Computed values

Compound; Case; Method; Remark; Tail tilt ⟨θ⟩ from the surface normal [°]
bare rutile SnO2(110); ordered monolayer of the alcohol C4H10O (R-OH → RO* + H*, R = butyl, H* on a surface anion), 3.11 molecules per nm², 2 per cell; rev-vdW-DF2; "this kind of calculation missed its lab check; sensitive to the slab's thickness; such tilts were far too large"; 59.5
bare Co(0001); ordered monolayer of the phosphonic acid C12H11O3P (R-PO(OH)2 → RPO3H* + ½ H2, R = biphenyl-4-yl), 4.76 molecules per nm², 2 per cell; rev-vdW-DF2; "this kind of calculation missed its lab check; such tilts were far too large"; 2.5
bare (110)-oriented RuAl surface; ordered monolayer of the sulfonic acid C12H26O3S (R-SO3H → RSO3* + ½ H2, R = dodecyl), Γ = 3.19 molecules nm⁻², 2/cell; rev-vdW-DF2; "this kind of calculation missed its lab check; r2SCAN+rVV10's magnetism here may be an artefact; such tilts were far too large"; 54.5
bare (10-10)-oriented AlN surface; ordered monolayer of the carboxylic acid C13H23F3O2 (R-COOH → RCOO* + H*, R = 12,12,12-trifluorododecyl, H* on a surface anion), Γ = 4.32 molecules nm⁻², 2/cell; rev-vdW-DF2; "this kind of calculation missed its lab check; such tilts were far too large"; 39.5